Relaxed structures from a DFT study of these cases:
- a 2-atom Mg cluster on TiN(111), with a full layer of NH in the places of the next N
- a single Mg adatom on TiN(111), with a full layer of NH in the places of the next N
- a 3-atom Mg cluster on TiN(111), with a full layer of NH in the places of the next N
- a 4-atom Mg cluster on TiN(111), with a full layer of NH in the places of the next N

They can include metastable forms and reference structures, such as a clean host or a free molecule. Learned potentials proposed many of the starting structures, and made any amorphous part.

A slab (H12MgN48O12Ti48, net moment 0.7 μB), relaxed in r2SCAN+rVV10 with the first 48 atoms held:
121
Lattice="10.3475 0 0 -5.1737 8.9612 0 0 0 28.9" pbc="T T F"
O 1.725 0 2
O 6.898 0 2
O -0.862 1.494 2
O 4.311 1.494 2
O 1.725 2.987 2
O 6.898 2.987 2
O -0.862 4.481 2
O 4.311 4.481 2
O -3.449 5.974 2
O 1.725 5.974 2
O -0.862 7.468 2
O 4.311 7.468 2
Ti 3.449 0 2.95
Ti 8.623 0 2.95
Ti 0.862 1.494 2.95
Ti 6.036 1.494 2.95
Ti -1.725 2.987 2.95
Ti 3.449 2.987 2.95
Ti 0.862 4.481 2.95
Ti 6.036 4.481 2.95
Ti -1.725 5.974 2.95
Ti 3.449 5.974 2.95
Ti -4.312 7.468 2.95
Ti 0.862 7.468 2.95
N 0 0 4.17
N 5.174 0 4.17
N 2.587 1.494 4.17
N 7.761 1.494 4.17
N 0 2.987 4.17
N 5.174 2.987 4.17
N -2.587 4.481 4.17
N 2.587 4.481 4.17
N 0 5.974 4.17
N 5.174 5.974 4.17
N -2.587 7.468 4.17
N 2.587 7.468 4.17
Ti 1.725 0 5.389
Ti 6.898 0 5.389
Ti -0.862 1.494 5.389
Ti 4.311 1.494 5.389
Ti 1.725 2.987 5.389
Ti 6.898 2.987 5.389
Ti -0.862 4.481 5.389
Ti 4.311 4.481 5.389
Ti -3.449 5.974 5.389
Ti 1.725 5.974 5.389
Ti -0.862 7.468 5.389
Ti 4.311 7.468 5.389
N 8.62 0.002 6.606
N 0.862 1.49 6.606
N 6.034 1.498 6.608
N -1.721 2.989 6.606
N 3.449 2.986 6.611
N 0.867 4.481 6.608
N 6.037 4.481 6.611
N -1.721 5.973 6.606
N 3.449 5.975 6.611
N 0.862 7.471 6.606
N 6.034 7.464 6.608
N -1.728 8.959 6.606
Ti 5.167 0.005 7.825
Ti 2.582 1.485 7.831
Ti 7.76 1.502 7.825
Ti 0.007 2.984 7.825
Ti 5.168 2.997 7.843
Ti -2.577 4.481 7.831
Ti 2.598 4.481 7.843
Ti 0.007 5.978 7.825
Ti 5.168 5.965 7.843
Ti -2.588 7.46 7.825
Ti 2.582 7.476 7.831
Ti 5.167 8.957 7.825
N 6.894 0.008 9.047
N -0.862 1.494 9.048
N 4.305 1.493 9.047
N 1.727 2.982 9.047
N 6.902 2.992 9.046
N -0.853 4.481 9.047
N -3.445 5.969 9.046
N 1.727 5.98 9.046
N -0.862 7.468 9.048
N 4.305 7.469 9.046
N -3.454 8.953 9.047
N 4.311 4.481 9.079
Ti 6.044 1.48 10.241
Ti 0.847 4.481 10.241
Ti -4.304 7.481 10.241
Ti 3.452 -0.001 10.28
Ti 8.626 0.001 10.28
Ti 0.86 1.496 10.28
Ti 3.432 2.957 10.264
Ti 8.622 2.984 10.28
Ti 6.071 4.481 10.264
Ti -1.726 5.977 10.28
Ti 3.432 6.004 10.264
Ti 0.86 7.465 10.28
N 5.174 0.008 11.352
N 2.581 1.483 11.36
N 7.754 1.497 11.352
N 0.006 2.991 11.352
N 5.163 3.005 11.434
N -2.575 4.481 11.36
N 2.607 4.481 11.434
N 0.006 5.97 11.352
N 5.164 5.957 11.434
N -2.593 7.464 11.352
N 2.581 7.479 11.36
N 5.174 8.954 11.352
H 5.473 2.469 12.249
H 1.989 4.481 12.249
H 5.473 6.492 12.249
H 0.013 0.027 12.366
H 2.58 1.482 12.375
H 7.777 1.468 12.366
H -0.03 2.985 12.366
H -2.574 4.48 12.376
H -0.031 5.976 12.366
H -2.57 7.493 12.366
H 2.58 7.479 12.375
H 0.013 8.934 12.366
Mg 4.312 4.481 12.638

A slab (H12MgN48O12Ti48, net moment 0.6 μB), relaxed in RPBE with the first 48 atoms held:
121
Lattice="10.3475 0 0 -5.1737 8.9612 0 0 0 28.9" pbc="T T F"
O 1.725 0 2
O 6.898 0 2
O -0.862 1.494 2
O 4.311 1.494 2
O 1.725 2.987 2
O 6.898 2.987 2
O -0.862 4.481 2
O 4.311 4.481 2
O -3.449 5.974 2
O 1.725 5.974 2
O -0.862 7.468 2
O 4.311 7.468 2
Ti 3.449 0 2.95
Ti 8.623 0 2.95
Ti 0.862 1.494 2.95
Ti 6.036 1.494 2.95
Ti -1.725 2.987 2.95
Ti 3.449 2.987 2.95
Ti 0.862 4.481 2.95
Ti 6.036 4.481 2.95
Ti -1.725 5.974 2.95
Ti 3.449 5.974 2.95
Ti -4.312 7.468 2.95
Ti 0.862 7.468 2.95
N 0 0 4.17
N 5.174 0 4.17
N 2.587 1.494 4.17
N 7.761 1.494 4.17
N 0 2.987 4.17
N 5.174 2.987 4.17
N -2.587 4.481 4.17
N 2.587 4.481 4.17
N 0 5.974 4.17
N 5.174 5.974 4.17
N -2.587 7.468 4.17
N 2.587 7.468 4.17
Ti 1.725 0 5.389
Ti 6.898 0 5.389
Ti -0.862 1.494 5.389
Ti 4.311 1.494 5.389
Ti 1.725 2.987 5.389
Ti 6.898 2.987 5.389
Ti -0.862 4.481 5.389
Ti 4.311 4.481 5.389
Ti -3.449 5.974 5.389
Ti 1.725 5.974 5.389
Ti -0.862 7.468 5.389
Ti 4.311 7.468 5.389
N 8.62 0.002 6.638
N 0.862 1.49 6.638
N 6.034 1.498 6.64
N -1.721 2.989 6.638
N 3.449 2.987 6.644
N 0.867 4.481 6.64
N 6.037 4.481 6.644
N -1.721 5.973 6.638
N 3.449 5.975 6.644
N 0.862 7.471 6.638
N 6.034 7.464 6.64
N -1.728 8.96 6.638
Ti 5.167 0.006 7.88
Ti 2.583 1.486 7.887
Ti 7.76 1.502 7.88
Ti 0.008 2.984 7.88
Ti 5.168 2.998 7.9
Ti -2.578 4.481 7.887
Ti 2.599 4.481 7.9
Ti 0.008 5.978 7.88
Ti 5.168 5.964 7.9
Ti -2.588 7.459 7.88
Ti 2.583 7.475 7.887
Ti 5.167 8.956 7.88
N 6.894 0.008 9.118
N -0.862 1.494 9.118
N 4.305 1.495 9.12
N 1.728 2.982 9.12
N 6.901 2.993 9.12
N -0.853 4.481 9.118
N -3.447 5.969 9.12
N 1.728 5.979 9.12
N -0.862 7.468 9.118
N 4.305 7.467 9.12
N -3.454 8.953 9.118
N 4.312 4.481 9.157
Ti 6.046 1.477 10.333
Ti 0.843 4.481 10.333
Ti -4.302 7.485 10.333
Ti 3.454 0 10.369
Ti 8.628 0 10.369
Ti 0.86 1.498 10.369
Ti 3.432 2.958 10.367
Ti 8.621 2.983 10.369
Ti 6.07 4.481 10.367
Ti -1.727 5.978 10.369
Ti 3.433 6.003 10.367
Ti 0.86 7.464 10.369
N 5.175 0.006 11.47
N 2.58 1.482 11.48
N 7.756 1.496 11.47
N 0.004 2.991 11.47
N -2.573 4.481 11.48
N 0.004 5.971 11.47
N -2.592 7.466 11.47
N 2.58 7.48 11.48
N 5.175 8.956 11.47
N 5.166 3.001 11.566
N 2.602 4.481 11.566
N 5.166 5.961 11.566
H 5.486 2.446 12.371
H 1.962 4.481 12.371
H 5.486 6.515 12.371
H 0.013 0.033 12.49
H 2.575 1.474 12.5
H 7.783 1.466 12.49
H -0.035 2.982 12.49
H -2.564 4.481 12.5
H -0.035 5.98 12.49
H -2.565 7.495 12.49
H 2.575 7.488 12.5
H 0.013 8.929 12.49
Mg 4.311 4.481 12.789

A slab (H12MgN48O12Ti48, net moment 0.6 μB), relaxed in PBEsol with the first 48 atoms held:
121
Lattice="10.3475 0 0 -5.1737 8.9612 0 0 0 28.9" pbc="T T F"
O 1.725 0 2
O 6.898 0 2
O -0.862 1.494 2
O 4.311 1.494 2
O 1.725 2.987 2
O 6.898 2.987 2
O -0.862 4.481 2
O 4.311 4.481 2
O -3.449 5.974 2
O 1.725 5.974 2
O -0.862 7.468 2
O 4.311 7.468 2
Ti 3.449 0 2.95
Ti 8.623 0 2.95
Ti 0.862 1.494 2.95
Ti 6.036 1.494 2.95
Ti -1.725 2.987 2.95
Ti 3.449 2.987 2.95
Ti 0.862 4.481 2.95
Ti 6.036 4.481 2.95
Ti -1.725 5.974 2.95
Ti 3.449 5.974 2.95
Ti -4.312 7.468 2.95
Ti 0.862 7.468 2.95
N 0 0 4.17
N 5.174 0 4.17
N 2.587 1.494 4.17
N 7.761 1.494 4.17
N 0 2.987 4.17
N 5.174 2.987 4.17
N -2.587 4.481 4.17
N 2.587 4.481 4.17
N 0 5.974 4.17
N 5.174 5.974 4.17
N -2.587 7.468 4.17
N 2.587 7.468 4.17
Ti 1.725 0 5.389
Ti 6.898 0 5.389
Ti -0.862 1.494 5.389
Ti 4.311 1.494 5.389
Ti 1.725 2.987 5.389
Ti 6.898 2.987 5.389
Ti -0.862 4.481 5.389
Ti 4.311 4.481 5.389
Ti -3.449 5.974 5.389
Ti 1.725 5.974 5.389
Ti -0.862 7.468 5.389
Ti 4.311 7.468 5.389
N 8.62 0.002 6.592
N 0.862 1.49 6.592
N 6.034 1.497 6.594
N -1.721 2.989 6.592
N 3.449 2.986 6.598
N 0.866 4.481 6.594
N 6.037 4.481 6.598
N -1.721 5.973 6.592
N 3.449 5.975 6.598
N 0.862 7.471 6.592
N 6.034 7.464 6.594
N -1.728 8.959 6.592
Ti 5.166 0.005 7.805
Ti 2.582 1.486 7.811
Ti 7.761 1.502 7.805
Ti 0.008 2.983 7.805
Ti 5.169 2.995 7.821
Ti -2.578 4.481 7.811
Ti 2.596 4.481 7.821
Ti 0.008 5.979 7.805
Ti 5.169 5.966 7.821
Ti -2.587 7.459 7.805
Ti 2.582 7.476 7.811
Ti 5.166 8.957 7.805
N 6.894 0.008 9.014
N -0.862 1.494 9.016
N 4.306 1.493 9.014
N 1.727 2.982 9.014
N 6.902 2.992 9.014
N -0.853 4.481 9.014
N 4.311 4.481 9.046
N -3.446 5.97 9.014
N 1.727 5.98 9.014
N -0.862 7.468 9.016
N 4.306 7.469 9.014
N -3.454 8.953 9.014
Ti 3.453 -0.001 10.232
Ti 8.627 0.001 10.232
Ti 0.859 1.497 10.232
Ti 6.046 1.476 10.198
Ti 3.43 2.953 10.219
Ti 8.622 2.983 10.232
Ti 0.842 4.481 10.198
Ti 6.075 4.481 10.218
Ti -1.726 5.978 10.232
Ti 3.43 6.008 10.219
Ti -4.301 7.485 10.198
Ti 0.859 7.465 10.232
N 5.175 0.007 11.311
N 2.581 1.484 11.317
N 7.754 1.496 11.311
N 0.006 2.992 11.311
N -2.575 4.481 11.317
N 0.006 5.97 11.311
N -2.594 7.465 11.311
N 2.581 7.478 11.317
N 5.175 8.954 11.311
N 5.165 3.003 11.394
N 2.605 4.481 11.394
N 5.165 5.959 11.394
H 5.496 2.429 12.187
H 1.942 4.48 12.187
H 5.497 6.533 12.188
H 0.015 0.038 12.333
H 2.58 1.482 12.34
H 7.786 1.462 12.333
H -0.04 2.981 12.333
H -2.573 4.481 12.34
H -0.04 5.981 12.333
H -2.562 7.499 12.333
H 2.58 7.48 12.34
H 0.014 8.924 12.333
Mg 4.312 4.481 12.553

A slab (H12Mg2N48O12Ti48), relaxed in r2SCAN+rVV10 with the first 48 atoms held:
122
Lattice="10.3475 0 0 -5.1737 8.9612 0 0 0 28.9" pbc="T T F"
O 1.725 0 2
O 6.898 0 2
O -0.862 1.494 2
O 4.311 1.494 2
O 1.725 2.987 2
O 6.898 2.987 2
O -0.862 4.481 2
O 4.311 4.481 2
O -3.449 5.974 2
O 1.725 5.974 2
O -0.862 7.468 2
O 4.311 7.468 2
Ti 3.449 0 2.95
Ti 8.623 0 2.95
Ti 0.862 1.494 2.95
Ti 6.036 1.494 2.95
Ti -1.725 2.987 2.95
Ti 3.449 2.987 2.95
Ti 0.862 4.481 2.95
Ti 6.036 4.481 2.95
Ti -1.725 5.974 2.95
Ti 3.449 5.974 2.95
Ti -4.312 7.468 2.95
Ti 0.862 7.468 2.95
N 0 0 4.17
N 5.174 0 4.17
N 2.587 1.494 4.17
N 7.761 1.494 4.17
N 0 2.987 4.17
N 5.174 2.987 4.17
N -2.587 4.481 4.17
N 2.587 4.481 4.17
N 0 5.974 4.17
N 5.174 5.974 4.17
N -2.587 7.468 4.17
N 2.587 7.468 4.17
Ti 1.725 0 5.389
Ti 6.898 0 5.389
Ti -0.862 1.494 5.389
Ti 4.311 1.494 5.389
Ti 1.725 2.987 5.389
Ti 6.898 2.987 5.389
Ti -0.862 4.481 5.389
Ti 4.311 4.481 5.389
Ti -3.449 5.974 5.389
Ti 1.725 5.974 5.389
Ti -0.862 7.468 5.389
Ti 4.311 7.468 5.389
N 3.45 0.002 6.616
N 8.629 -0.001 6.608
N 0.861 1.498 6.61
N 6.037 1.489 6.608
N 3.444 2.986 6.608
N 8.621 2.988 6.606
N 0.859 4.485 6.608
N 6.033 4.476 6.609
N -1.726 5.976 6.613
N 3.451 5.973 6.607
N -4.309 7.467 6.613
N 0.867 7.468 6.61
Ti 0.016 0.006 7.844
Ti 2.571 1.496 7.845
Ti 7.765 1.49 7.829
Ti -0.009 3 7.834
Ti 5.166 2.973 7.827
Ti 2.582 4.483 7.829
Ti 7.751 4.474 7.831
Ti -0.003 5.99 7.844
Ti 5.172 5.963 7.83
Ti 2.602 7.467 7.834
Ti 0.01 8.949 7.845
Ti -2.583 7.474 7.856
N -0.857 1.5 9.05
N 4.304 1.48 9.047
N 1.716 2.996 9.05
N 6.893 2.981 9.048
N -0.866 4.485 9.044
N 4.309 4.473 9.048
N 1.728 5.982 9.05
N 6.897 5.972 9.047
N 4.317 7.466 9.044
N 1.736 8.958 9.05
N 1.721 0.008 9.07
N -0.854 7.469 9.07
Ti 3.463 0.024 10.231
Ti 8.604 0.007 10.247
Ti 6.049 1.512 10.246
Ti 3.458 3.007 10.246
Ti 0.878 4.468 10.247
Ti -1.708 5.94 10.236
Ti 5.998 7.465 10.236
Ti 0.847 1.525 10.282
Ti -1.722 2.987 10.275
Ti 6.039 4.486 10.284
Ti 3.448 5.977 10.275
Ti 0.897 7.471 10.281
N 2.578 1.473 11.438
N 7.76 1.493 11.357
N -0.006 3.011 11.368
N 5.167 2.976 11.357
N -2.591 4.487 11.364
N 2.586 4.48 11.357
N 5.181 5.974 11.364
N 2.61 7.474 11.368
N -0.014 8.944 11.438
N 0.038 0.003 11.461
N -0.017 6.008 11.461
N -2.601 7.443 11.493
H -3.03 6.7 12.056
H 0.291 5.424 12.242
H 4.552 8.937 12.242
H 5.404 0.556 12.251
H 2.953 1.971 12.251
H 7.748 1.526 12.372
H -0.01 2.977 12.383
H 5.209 3.048 12.369
H -2.548 4.413 12.377
H 2.621 4.486 12.372
H 5.096 5.974 12.377
H 2.583 7.454 12.383
Mg 1.743 0.02 12.692
Mg -0.854 7.494 12.692

A slab (H12Mg2N48O12Ti48, net moment 0.7 μB), relaxed in r2SCAN+rVV10 with the first 48 atoms held:
122
Lattice="10.3475 0 0 -5.1737 8.9612 0 0 0 28.9" pbc="T T F"
O 1.725 0 2
O 6.898 0 2
O -0.862 1.494 2
O 4.311 1.494 2
O 1.725 2.987 2
O 6.898 2.987 2
O -0.862 4.481 2
O 4.311 4.481 2
O -3.449 5.974 2
O 1.725 5.974 2
O -0.862 7.468 2
O 4.311 7.468 2
Ti 3.449 0 2.95
Ti 8.623 0 2.95
Ti 0.862 1.494 2.95
Ti 6.036 1.494 2.95
Ti -1.725 2.987 2.95
Ti 3.449 2.987 2.95
Ti 0.862 4.481 2.95
Ti 6.036 4.481 2.95
Ti -1.725 5.974 2.95
Ti 3.449 5.974 2.95
Ti -4.312 7.468 2.95
Ti 0.862 7.468 2.95
N 0 0 4.17
N 5.174 0 4.17
N 2.587 1.494 4.17
N 7.761 1.494 4.17
N 0 2.987 4.17
N 5.174 2.987 4.17
N -2.587 4.481 4.17
N 2.587 4.481 4.17
N 0 5.974 4.17
N 5.174 5.974 4.17
N -2.587 7.468 4.17
N 2.587 7.468 4.17
Ti 1.725 0 5.389
Ti 6.898 0 5.389
Ti -0.862 1.494 5.389
Ti 4.311 1.494 5.389
Ti 1.725 2.987 5.389
Ti 6.898 2.987 5.389
Ti -0.862 4.481 5.389
Ti 4.311 4.481 5.389
Ti -3.449 5.974 5.389
Ti 1.725 5.974 5.389
Ti -0.862 7.468 5.389
Ti 4.311 7.468 5.389
N 3.453 0.002 6.606
N 0.864 1.494 6.611
N 6.04 1.494 6.608
N -1.725 2.988 6.611
N 3.453 2.986 6.606
N 0.86 4.477 6.608
N 6.036 4.484 6.606
N -1.728 5.976 6.606
N 3.446 5.972 6.606
N -4.314 7.472 6.608
N 0.862 7.464 6.606
N 3.448 8.96 6.611
Ti -0.005 0.009 7.843
Ti 2.598 1.494 7.831
Ti 7.771 1.494 7.843
Ti -0.005 2.978 7.843
Ti 5.182 2.991 7.825
Ti -2.593 4.49 7.831
Ti 2.586 4.472 7.825
Ti -0.007 5.969 7.825
Ti 5.167 5.979 7.825
Ti -2.588 7.476 7.825
Ti 2.581 7.458 7.831
Ti 0.008 8.958 7.825
N 1.728 0.005 9.047
N 4.32 1.494 9.047
N 1.728 2.982 9.047
N 6.901 2.993 9.047
N -0.869 4.481 9.047
N 4.311 4.481 9.048
N -3.453 5.982 9.047
N 1.72 5.967 9.047
N -0.862 7.468 9.048
N 4.305 7.467 9.047
N 1.727 8.956 9.047
N -0.862 1.494 9.078
Ti 6.019 1.494 10.24
Ti 0.871 4.495 10.24
Ti -4.303 7.454 10.24
Ti 0.898 1.494 10.264
Ti -1.743 3.018 10.264
Ti 3.448 2.99 10.28
Ti 6.034 4.478 10.28
Ti -1.721 5.975 10.28
Ti 3.453 5.974 10.28
Ti 0.86 7.471 10.279
Ti 3.431 8.93 10.264
Ti -1.726 8.958 10.28
N -0.01 0.017 11.431
N 5.18 0.004 11.352
N 2.599 1.494 11.361
N 7.78 1.494 11.431
N -0.01 2.97 11.431
N 5.18 2.983 11.352
N -2.593 4.491 11.361
N 2.58 4.477 11.352
N 0 5.967 11.352
N 5.174 5.982 11.353
N -2.593 7.471 11.353
N 2.581 7.457 11.361
H 7.164 1.494 12.247
H 0.298 3.504 12.247
H -4.876 8.445 12.247
H 2.602 1.494 12.377
H 5.141 2.99 12.367
H -2.594 4.493 12.377
H 2.605 4.507 12.367
H 5.188 5.945 12.367
H 0.014 6.004 12.367
H -2.568 7.441 12.367
H 2.579 7.455 12.377
H -0.032 8.959 12.367
Mg -0.862 1.494 12.628
Mg 9.482 1.491 15.702

A slab (H12Mg2N48O12Ti48, net moment 0.8 μB), relaxed in r2SCAN+rVV10 with the first 48 atoms held:
122
Lattice="10.3475 0 0 -5.1737 8.9612 0 0 0 28.9" pbc="T T F"
O 1.725 0 2
O 6.898 0 2
O -0.862 1.494 2
O 4.311 1.494 2
O 1.725 2.987 2
O 6.898 2.987 2
O -0.862 4.481 2
O 4.311 4.481 2
O -3.449 5.974 2
O 1.725 5.974 2
O -0.862 7.468 2
O 4.311 7.468 2
Ti 3.449 0 2.95
Ti 8.623 0 2.95
Ti 0.862 1.494 2.95
Ti 6.036 1.494 2.95
Ti -1.725 2.987 2.95
Ti 3.449 2.987 2.95
Ti 0.862 4.481 2.95
Ti 6.036 4.481 2.95
Ti -1.725 5.974 2.95
Ti 3.449 5.974 2.95
Ti -4.312 7.468 2.95
Ti 0.862 7.468 2.95
N 0 0 4.17
N 5.174 0 4.17
N 2.587 1.494 4.17
N 7.761 1.494 4.17
N 0 2.987 4.17
N 5.174 2.987 4.17
N -2.587 4.481 4.17
N 2.587 4.481 4.17
N 0 5.974 4.17
N 5.174 5.974 4.17
N -2.587 7.468 4.17
N 2.587 7.468 4.17
Ti 1.725 0 5.389
Ti 6.898 0 5.389
Ti -0.862 1.494 5.389
Ti 4.311 1.494 5.389
Ti 1.725 2.987 5.389
Ti 6.898 2.987 5.389
Ti -0.862 4.481 5.389
Ti 4.311 4.481 5.389
Ti -3.449 5.974 5.389
Ti 1.725 5.974 5.389
Ti -0.862 7.468 5.389
Ti 4.311 7.468 5.389
N 8.62 0.003 6.605
N 0.862 1.491 6.606
N 6.034 1.498 6.608
N -1.721 2.989 6.605
N 3.449 2.986 6.612
N 0.867 4.481 6.608
N 6.038 4.481 6.612
N -1.721 5.973 6.606
N 3.448 5.976 6.611
N 0.861 7.471 6.605
N 6.034 7.464 6.608
N -1.727 8.959 6.605
Ti 5.165 0.006 7.825
Ti 2.581 1.484 7.831
Ti 7.76 1.504 7.825
Ti 0.008 2.984 7.825
Ti 5.169 2.995 7.842
Ti -2.575 4.481 7.831
Ti 2.597 4.48 7.843
Ti 0.007 5.979 7.825
Ti 5.169 5.965 7.843
Ti -2.587 7.459 7.825
Ti 2.581 7.478 7.83
Ti 5.166 8.958 7.824
N 6.894 0.009 9.045
N -0.863 1.494 9.048
N 4.305 1.494 9.048
N 1.727 2.981 9.047
N 6.902 2.992 9.047
N -0.854 4.481 9.047
N -3.444 5.969 9.047
N 1.726 5.98 9.046
N -0.862 7.468 9.048
N 4.306 7.469 9.045
N -3.453 8.954 9.047
N 4.312 4.48 9.076
Ti 6.045 1.478 10.241
Ti 0.845 4.481 10.241
Ti -4.303 7.483 10.24
Ti 3.454 -0.001 10.281
Ti 0.861 1.496 10.282
Ti 3.431 2.957 10.265
Ti 8.621 2.983 10.281
Ti 6.072 4.481 10.264
Ti -1.725 5.977 10.283
Ti 3.431 6.006 10.263
Ti 0.861 7.464 10.278
Ti 3.453 8.96 10.279
N 5.174 0.008 11.352
N 2.581 1.484 11.361
N 7.754 1.496 11.352
N 0.006 2.991 11.352
N 5.162 3.008 11.438
N -2.576 4.481 11.361
N 2.606 4.482 11.423
N 0.008 5.971 11.354
N 5.165 5.959 11.422
N -2.594 7.464 11.352
N 2.582 7.476 11.359
N 5.174 8.953 11.353
H 5.478 2.462 12.243
H 1.998 4.494 12.245
H 5.456 6.491 12.244
H -0.007 0.013 12.368
H 2.576 1.477 12.376
H 7.778 1.461 12.367
H -0.036 2.984 12.367
H -2.573 4.482 12.376
H -0.009 5.987 12.37
H -2.573 7.493 12.367
H 2.568 7.49 12.376
H 0.016 8.931 12.366
Mg 4.309 4.487 12.631
Mg 3.399 6.056 15.092

A slab (H12Mg2N48O12Ti48), relaxed in RPBE with the first 48 atoms held:
122
Lattice="10.3475 0 0 -5.1737 8.9612 0 0 0 28.9" pbc="T T F"
O 1.725 0 2
O 6.898 0 2
O -0.862 1.494 2
O 4.311 1.494 2
O 1.725 2.987 2
O 6.898 2.987 2
O -0.862 4.481 2
O 4.311 4.481 2
O -3.449 5.974 2
O 1.725 5.974 2
O -0.862 7.468 2
O 4.311 7.468 2
Ti 3.449 0 2.95
Ti 8.623 0 2.95
Ti 0.862 1.494 2.95
Ti 6.036 1.494 2.95
Ti -1.725 2.987 2.95
Ti 3.449 2.987 2.95
Ti 0.862 4.481 2.95
Ti 6.036 4.481 2.95
Ti -1.725 5.974 2.95
Ti 3.449 5.974 2.95
Ti -4.312 7.468 2.95
Ti 0.862 7.468 2.95
N 0 0 4.17
N 5.174 0 4.17
N 2.587 1.494 4.17
N 7.761 1.494 4.17
N 0 2.987 4.17
N 5.174 2.987 4.17
N -2.587 4.481 4.17
N 2.587 4.481 4.17
N 0 5.974 4.17
N 5.174 5.974 4.17
N -2.587 7.468 4.17
N 2.587 7.468 4.17
Ti 1.725 0 5.389
Ti 6.898 0 5.389
Ti -0.862 1.494 5.389
Ti 4.311 1.494 5.389
Ti 1.725 2.987 5.389
Ti 6.898 2.987 5.389
Ti -0.862 4.481 5.389
Ti 4.311 4.481 5.389
Ti -3.449 5.974 5.389
Ti 1.725 5.974 5.389
Ti -0.862 7.468 5.389
Ti 4.311 7.468 5.389
N 3.45 0.002 6.65
N 0.861 1.497 6.643
N 6.037 1.488 6.641
N 3.444 2.986 6.641
N 8.621 2.987 6.639
N 0.859 4.485 6.642
N 6.033 4.476 6.642
N -1.726 5.976 6.646
N 3.45 5.973 6.639
N -4.309 7.468 6.646
N 0.866 7.468 6.643
N 3.454 8.96 6.642
Ti 0.015 0.005 7.903
Ti 2.57 1.497 7.904
Ti 7.765 1.491 7.883
Ti -0.008 2.998 7.889
Ti 5.166 2.974 7.88
Ti 2.582 4.483 7.883
Ti 7.752 4.472 7.884
Ti -0.003 5.99 7.903
Ti 5.17 5.963 7.884
Ti -2.584 7.473 7.915
Ti 2.6 7.466 7.889
Ti 0.011 8.948 7.904
N 1.722 0.008 9.147
N -0.856 1.499 9.124
N 4.303 1.479 9.121
N 1.715 2.995 9.124
N 6.894 2.982 9.118
N -0.865 4.485 9.118
N 4.309 4.474 9.118
N -3.449 5.974 9.119
N 1.726 5.983 9.124
N -0.854 7.469 9.147
N 4.317 7.467 9.117
N 1.736 8.957 9.124
Ti 3.461 0.021 10.333
Ti 8.597 0.008 10.338
Ti 6.049 1.517 10.335
Ti 3.463 3.01 10.335
Ti 0.883 4.462 10.338
Ti -1.702 5.94 10.337
Ti 5.995 7.47 10.337
Ti 0.851 1.519 10.388
Ti -1.719 2.986 10.362
Ti 6.042 4.491 10.371
Ti 3.445 5.979 10.362
Ti 0.89 7.471 10.388
N 7.759 1.495 11.475
N -0.005 3.01 11.489
N 5.17 2.98 11.473
N 2.589 4.48 11.475
N 7.756 4.483 11.482
N 5.178 5.972 11.482
N 2.609 7.474 11.489
N 0.04 0.003 11.6
N 2.583 1.476 11.566
N -0.017 6.01 11.601
N -2.608 7.432 11.606
N -0.013 8.949 11.566
H -3.041 6.682 12.166
H 5.409 0.579 12.371
H 2.97 1.987 12.371
H 0.308 5.405 12.364
H 4.526 8.943 12.364
H 7.745 1.535 12.495
H -0.017 2.981 12.509
H 5.214 3.058 12.49
H 7.795 4.405 12.499
H 2.631 4.488 12.495
H 5.09 5.966 12.499
H 2.59 7.45 12.509
Mg 1.762 0.013 12.856
Mg -0.87 7.506 12.856
